First-principles data

N12 run on SiTi8 (100) surface [I4/mmm], 12.9 Å film finished: mean density of states in a window of roughly ±0.2 eV centred on EF = 1.319 states/eV per atom
N12 run on CuRh2O4 [Fd-3m], S substituting for O, 1 in 16 finished: cell spin magnetic moment = 2.482 μB, highest spin moment of any atom = 0.201 μB
WC run on TaRhCoZn [F-43m] finished: mean density of states in a window of roughly ±0.2 eV centred on EF = 0.715 states/eV per atom, average Fermi velocity = 2.666 10⁵ m/s, spin polarization near EF = 22.98 %, highest spin moment of any atom = 0.522 μB
PBEsol run on Co2Sc5 (001) surface [C2/c], 9.5 Å film finished: γ_surf = 1.52 J/m²
PET-OMAD-S (machine-learned potential) run on Sn3O4 [Pbam], (100) surface, 14.6 Å film finished: γ_surf = 0.27 J/m²
EV93 run on scheelite-type LuVO4 [I41/a], Ge substituting for O, 1 in 16 finished: cell spin magnetic moment = 1.995 μB
HSE06+D3(BJ) run on SnSe5 [C2/m], Si substituting for Sn, 1 in 6 (remark: doubtful: it includes the strain energy of another functional's geometry) finished: substitutional energy = 0.05 eV
r2SCAN run on Fe3Ni8 (110) surface [C2/m], 9.5 Å film finished: mean density of states in a window of roughly ±0.2 eV centred on EF = 0.818 states/eV per atom, spin polarization near EF = -68.37 %, highest spin moment of any atom = 3.221 μB
PBEsol run on CdMg2Te3 [Cc], point defect I(Te) (site 1 of 3), 1 in 18 finished: computed largest gap near EF = 1.660 eV, computed occupied-unoccupied gap = 0.000 eV
PBEsol+D3(BJ) run on Cs2SiZn [Cmcm], neutral point defect Cu(i), 32-atom cell, from the pure elements (remark: doubtful: it includes the strain energy of another functional's geometry) finished: E_form = 1.47 eV
HSE06 run on Co2In4Sc5 (100) surface [Pbam], 3.7 Å film finished: mean density of states in a window of roughly ±0.2 eV centred on EF = 0.508 states/eV per atom, spin polarization near EF = 14.38 %, highest spin moment of any atom = 1.041 μB
vdW-DF2 run on Ga2OTi3 [P4_132], point defect Al(Ga), 1 in 8 (remark: doubtful: it includes the strain energy of another functional's geometry) finished: substitutional energy = -0.51 eV